DFT results

| Crystal | Space group | Case | Method | Result |
|---|---|---|---|---|
| monoclinic Ti4PtPd3Si8 | No. 6 | applied [010]–[001] shear of +3.6% | PET-MAD-S 1.6 (machine-learned potential) | elastic strain energy 3.094 meV/atom; shear stress τ 1.835 GPa |
| monoclinic Ge4Si | No. 12 | under biaxial strain of +1.6% in the (100) plane, other dimensions fixed | Tersoff (force field) | elastic strain energy 6.859 meV/atom; avg. in-plane stress (+ = tension) 2.991 GPa |
| 19H-silicon carbide | No. 156 | biaxially strained by +3% in the (0001) plane | r2SCAN | elastic strain energy 33.67 meV/atom; avg. in-plane stress (+ = tension) 16.48 GPa |
| rhombohedral Ta3Al2C3Si2 | No. 160 | biaxially strained by -0.75% in the (10-10) plane | SevenNet-0 (machine-learned potential) | elastic strain energy 1.082 meV/atom; avg. in-plane stress (+ = tension) -1.805 GPa |
| rhombohedral NaLiTaNbO6 | No. 146 | under biaxial strain of +3% in the (11-20) plane, other dimensions fixed | PBE | elastic strain energy 12.05 meV/atom; avg. in-plane stress (+ = tension) 5.310 GPa |
| trigonal tellurium | - | biaxially strained by +1.5% in the (0001) plane | PBE+D3(BJ) | elastic strain energy 1.871 meV/atom; avg. in-plane stress (+ = tension) 0.611 GPa |
| cubic TiW | No. 221 | uniaxial strain ε = +1.2% along [111] | SevenNet-0 (machine-learned potential) | elastic strain energy 0.863 meV/atom; applied uniaxial stress (σ > 0 for tension) 1.491 GPa |
| orthorhombic cadmium selenite | No. 62 | biaxially strained by +2.4% in the (010) plane | PET-OMAD-S (machine-learned potential) | elastic strain energy 5.527 meV/atom; avg. in-plane stress (+ = tension) 2.712 GPa |
| orthorhombic Ag3Sn | - | under biaxial strain of +1.6% in the (001) plane, other dimensions fixed | PET-OMAD-S (machine-learned potential) | elastic strain energy 5.196 meV/atom; avg. in-plane stress (+ = tension) 2.719 GPa |
| CdZnTe2 | P3m1 | +1.5% biaxial strain in the (0001) plane, other dimensions held | CHGNet 0.3.0 (machine-learned potential) | elastic strain energy 2.674 meV/atom; avg. in-plane stress (+ = tension) 0.886 GPa |
| orthorhombic CrFePtNi | No. 25 | biaxially strained by +1.5% in the (100) plane | MACE-MPA-0 (machine-learned potential) | elastic strain energy 5.764 meV/atom; avg. in-plane stress (+ = tension) 4.732 GPa |
| Sn4GeSi3 | Pmm2 | +1.2% biaxial strain in the (010) plane | GFN1-xTB (tight binding) | elastic strain energy 2.445 meV/atom; avg. in-plane stress (+ = tension) 1.119 GPa |